Simulation summary

LiTlBiCl5 (space group C2/c)
functional: r2SCAN+rVV10
average volume per atom: 29 Å³ per atom

SmPuN2Br (space group P21/m)
functional: r2SCAN
average volume per atom: 22 Å³ per atom

TaNb2Ru (space group P4/mmm)
functional: r2SCAN
average volume per atom: 17 Å³ per atom

MgCrN2 (space group P63/mmc)
functional: r2SCAN
average volume per atom: 9 Å³ per atom

Tl3CeY2S6 (space group C2/m)
functional: r2SCAN+rVV10
average volume per atom: 27 Å³ per atom

C12H9MnO3S (space group P21/m)
functional: r2SCAN+rVV10
average volume per atom: 11 Å³ per atom

Ca2Ni (space group C2/m)
functional: r2SCAN+rVV10
average volume per atom: 27 Å³ per atom

Zr5NiRu4 (space group P4/mmm)
functional: r2SCAN
average volume per atom: 17 Å³ per atom